Compound & Space group & Case & Method & Remark & Result \\
\hline
anatase (titanium(IV) oxide) & - & Mg substituting for Ti (Mg$_\text{Ti}$), N↑ − N↓ equivalent to 2 μB at q = +2 and 1 μB at q = +1 & DD-r²SCAN & the same atoms are lower as another defect; such values missed their lab check & effective phonon frequency ħΩ for charge state +2 in the +2/+1 configuration coordinate diagram 41 meV; reorganisation energy λ for q = +1, starting at the q = +2 equilibrium geometry 1.46 eV; Huang–Rhys factor in charge state +1, starting from the geometry of charge state +2 28; effective phonon frequency ħΩ for charge state +1 in the +2/+1 configuration coordinate diagram 47 meV; PL band width W(0 K) for electron capture by the +2 state 0.65 eV \\
zinc-blende gallium monoarsenide & - & As monovacancy adjacent to Te substituting for As (V$_\text{As}$–Te$_\text{As}$), N↑ − N↓ equivalent to 1 μB at q = +1 and 0 μB at q = 0 & DFT (r2SCAN) & one charge is never the lowest (negative U); one vibration describes it poorly; such values missed their lab check & effective phonon frequency ħΩ for charge state +1 in the +1/0 configuration coordinate diagram 8 meV; Huang–Rhys factor in charge state 0, starting from the geometry of charge state +1 37; effective phonon frequency ħΩ for charge state 0 in the +1/0 configuration coordinate diagram 11 meV; PL band width W(0 K) for electron capture by the +1 state 0.06 eV \\
indium gallium zinc oxide & P2/m & Sn substituting for In adjacent to Li substituting for Zn (Sn$_\text{In}$–Li$_\text{Zn}$), with an ordered cation distribution, In sublattice site surrounded by 6 O at 2.19 Å on average, net spin moment 2 μB when the charge is +2 and 1 μB when it is +1 & HISS & the pair isn't bound at some charges; such values missed their lab check & effective phonon frequency ħΩ for charge state +2 in the +2/+1 configuration coordinate diagram 31 meV; reorganisation energy λ for q = +1, starting at the q = +2 equilibrium geometry 1.42 eV; Huang–Rhys factor in charge state +1, starting from the geometry of charge state +2 37; effective phonon frequency ħΩ for charge state +1 in the +2/+1 configuration coordinate diagram 34 meV; PL band width W(0 K) for electron capture by the +2 state 0.56 eV \\
polar orthorhombic hafnium(IV) oxide & Pca2$_1$ & Al substituting for Hf (Al$_\text{Hf}$), N↑ − N↓ equivalent to 2 μB at q = +1 and 1 μB at q = 0 & DFT (r2SCAN) & the same atoms are lower as another defect; one charge would lose its carrier to a band; such values missed their lab check & effective phonon frequency ħΩ for charge state +1 in the +1/0 configuration coordinate diagram 21 meV; reorganisation energy λ for q = 0, starting at the q = +1 equilibrium geometry 0.96 eV; Huang–Rhys factor in charge state 0, starting from the geometry of charge state +1 25; effective phonon frequency ħΩ for charge state 0 in the +1/0 configuration coordinate diagram 31 meV; PL band width W(0 K) for electron capture by the +1 state 0.53 eV \\
wurtzite gallium mononitride & P6$_3$mc & Ca substituting for Ga adjacent to Be substituting for Ga (Ca$_\text{Ga}$–Be$_\text{Ga}$), N↑ − N↓ equivalent to 0 μB at q = 0 and 1 μB at q = -1 & hybrid DFT (HSE06) & one vibration describes it poorly; such values missed their lab check & effective phonon frequency ħΩ for charge state 0 in the 0/-1 configuration coordinate diagram 56 meV; effective phonon frequency ħΩ for charge state -1 in the 0/-1 configuration coordinate diagram 56 meV \\
ordered Hf$_{0.5}$Zr$_{0.5}$O$_2$ & Pc & H interstitial adjacent to Al substituting for Zr (H$_\text{i}$–Al$_\text{Zr}$), N↑ − N↓ equivalent to 1 μB at q = +1 and 0 μB at q = 0 & hybrid DFT (HSE06) & the same atoms are lower as another defect; such values missed their lab check & effective phonon frequency ħΩ for charge state +1 in the +1/0 configuration coordinate diagram 27 meV; reorganisation energy λ for q = 0, starting at the q = +1 equilibrium geometry 1.82 eV; Huang–Rhys factor in charge state 0, starting from the geometry of charge state +1 47; effective phonon frequency ħΩ for charge state 0 in the +1/0 configuration coordinate diagram 35 meV; PL band width W(0 K) for electron capture by the +1 state 0.63 eV \\